According to DFT (LDA), orthorhombic HfVO4 (Pmc21, No. 26) (+1% uniaxial strain along [001], other dimensions held) has a N(E) within ~0.4 eV of EF of 0.299 states/eV per atom and a largest atomic spin magnetic moment of 0.808 Bohr magnetons. At the WC level, trigonal Al3PAs2 (P3m1, No. 156) shows a calculated band gap Eg of 1.25 eV. At the MACE-MPA-0+D3(BJ) (machine-learned potential) level, trigonal ordered ZrS1.5Se0.5 (P3m1, No. 156) shows a mean atomic volume of 23.0 Å3/atom. According to PET-OMAD-S (machine-learned potential), hcp elemental ruthenium (+1.5% biaxial strain in the (10-10) plane) has an elastic strain energy of 11.98 meV/atom and an average in-plane normal stress (+ tensile, − compressive) of 9.436 GPa. According to PBE+D3(BJ), Mo4S4SeTe3 (P3m1) has a mean atomic volume of 19.9 Å3/atom. According to BLYP, hexagonal close-packed yttrium (remark: without LO-TO splitting) has a highest phonon wavenumber at q = 0 (without LO–TO splitting) of 136 cm⁻¹. According to DFT-PBEsol, rhombohedral ordered AlP0.25As0.75 (R3m, No. 160) (+3% biaxial strain in the (0001) plane, other dimensions held) has a ⟨dNN⟩ of 2.460 Å, a shortest Al–neighbor distance in the first coordination shell of 2.394 Å and a largest Al–ligand distance in the first coordination shell of 2.501 Å. According to MACE-MPA-0 (machine-learned potential), Al2GaN3 (P3m1) has a C44 of 93.32 GPa, a VRH Poisson's ratio of 0.244, a Vickers hardness (empirical model) of 16.14 GPa, a longitudinal wave velocity of the polycrystalline aggregate of 8.717 km s⁻¹, a transverse sound velocity vt of the polycrystalline aggregate of 5.069 km s⁻¹ and a Debye temperature from elastic wave velocities of 752.4 K. At the DFT-PBEsol level, rhombohedral CdSnO3 (cadmium metastannate) (R32, No. 155) (at 5 GPa) shows a mean atomic volume of 12.5 Å3/atom. According to DFT-PBEsol, monoclinic Ni3Sn2Sb2 (Cm, No. 8) (-2.4% biaxial strain in the (001) plane) has a largest Ni–ligand distance in the first coordination shell of 2.812 Å and a perpendicular strain ε⊥ along the (001) normal of 2.563 %. At the WC level, orthorhombic ordered MgS0.5Se0.5 (Ima2, No. 46) (remark: doubtful: it includes the strain energy of another functional's geometry) shows a relative energy vs. P-4m2 ordering of 0.856 meV/atom. At the DFT-PBE level, orthorhombic Rb2PbO3 (Cmcm, No. 63) (remark: doubtful) shows a hole effective mass (harmonic mean over directions) of 2.390 m₀.